First-principles data

Ge-substituted ZrO2 with the tetragonal P42/nmc structure and an Ge cation fraction of 6.25%, clamped to the polar phase's (111) plane at 0% biaxial strain, in its own lowest orientation, one quasi-random Zr30Ge2O64 cell by HSE06 on r2SCAN+rVV10 geometries (remark: the same calculation in r2SCAN+rVV10 missed its lab check) -> energy above the polar Pca2_1 film -10.9 meV per formula unit
m-phase HfO2 with P21/c symmetry, clamped to the polar phase's (111) plane at -1% biaxial strain, in its own lowest orientation by r2SCAN+rVV10 (remark: not checked against measurements; the monoclinic phase is strongly distorted) -> energy above the polar Pca2_1 film 32.8 meV per formula unit
Hf0.5Zr0.5O2 with the monoclinic P21/c structure and 6.25% cationic substitution by Ce, clamped to the polar phase's (001) plane at 0% biaxial strain, in its own lowest orientation, one quasi-random Hf15Zr15Ce2O64 cell by DFT (PBEsol) (remark: not checked against measurements) -> energy above the polar Pca2_1 film -36.1 meV per formula unit
t-phase ZrO2 (P42/nmc) with 3.12% Sr (cation-site basis) and 1.56% compensating O vacancies (O-site basis), clamped to the polar phase's (111) plane at +1% biaxial strain, in its own lowest orientation, one quasi-random Zr31SrO63 cell by r2SCAN+rVV10 (remark: this method missed its lab check) -> energy above the polar Pca2_1 film 18.3 meV per formula unit
antipolar orthorhombic (Pbca) ZrO2 doped with 3.12 cat.% Ca, charge-compensated by oxygen vacancies on 1.56% of the O sites, clamped to the polar phase's (001) plane at +2% biaxial strain, in its own lowest orientation, one quasi-random Zr31CaO63 cell by DFT-LDA (remark: not checked against measurements) -> energy above the polar Pca2_1 film -23.8 meV per formula unit
antipolar orthorhombic (Pbca) ZrO2 with Ce on 6.25% of the cation sites, clamped to the polar phase's (111) plane at -1% biaxial strain, in its own lowest orientation, one quasi-random Zr30Ce2O64 cell by r2SCAN meta-GGA (remark: not checked against measurements) -> energy above the polar Pca2_1 film -7.1 meV per formula unit
P21/c monoclinic phase of ZrO2 with Gd dopants at 6.25% of cation sites and charge-neutralizing O vacancies at 1.56% of sites, clamped to the polar phase's (001) plane at +2% biaxial strain, in its own lowest orientation, one quasi-random Zr30Gd2O63 cell by HSE06 on r2SCAN+rVV10 geometries (remark: not checked against measurements) -> energy above the polar Pca2_1 film -88.1 meV per formula unit
Pca2₁ HfO2 with 6.25% Al on cation sites, compensated by vacancies on 1.56% of O sites, clamped to the polar phase's (111) plane at +1% biaxial strain, in its own lowest orientation, one quasi-random Hf30Al2O63 cell by r2SCAN+rVV10 (remark: not checked against measurements) -> energy above the polar Pca2_1 film 0.0 meV per formula unit